First-principles data

We ran r²SCAN+rVV10 on laurionite-type barium hydroxide iodide and found that its cell volume per atom is 24.6 Å³ per atom.

When HfBr$_{2}$F$_{2}$ (I4/mmm) is calculated with r²SCAN+D4, the net magnetization is 0.00 μB/atom.

We ran scattering in proportion to the density of states in r²SCAN with spin-orbit coupling on magnesium dioxide (MgO$_{2}$) (Pnnm) (temperature: 600, doping: 21) and found that its Seebeck coefficient at 600 K and an electron concentration of 10²¹ cm⁻³ with a scattering rate proportional to the density of states is -58 μV/K and its thermoelectric power for 10²¹ holes/cm³ at 600 K assuming a relaxation time inversely proportional to the density of states is 222 μV/K.

When TiZr$_{3}$O$_{8}$ (Fmm2) is calculated with r2SCAN, the density ρ is 5.62 g/cm^3 and the atomization energy per atom is 7.32 eV atom⁻¹.